According to DFT-r2SCAN, ScInSn (Cmcm) has a L* value of 81, a redness (a*) of 1, a b* value of 1 and a CIELAB chroma C* of 2.